Within DFT-HSE06, a vanadium dopant on a C site in 4H-carborundum (on the 2a site with 4 Si neighbours at a mean 1.89 Å) (remark: this method missed its lab check on levels) is found to have a zero-phonon line (ZPL) for hole capture at q = 0 of 1.81 eV, a relaxation energy E_rel (hole capture, initial charge 0) of 0.31 eV, an average phonon energy for hole capture in charge state 0 of 81 meV, a lower bound on the HR factor for hole capture at charge 0 of 3.8, a classical activation barrier to radiationless hole capture at a centre of charge 0 of 1.84 eV and a luminescence band maximum for radiative capture of a hole by the defect with charge 0 of 1.51 eV.